First-principles data

Calculations on Nb<sub>2</sub>Sn (Cmmm, orthorhombic) with optB88-vdW yield a Debye temperature from elastic constants of 292.7 K.
With DFT (PBEsol), we obtain for ZrNbB<sub>4</sub> (Pmma, orthorhombic) (periodic 2/2 multilayer) a Debye temperature from elastic constants of 901.9 K.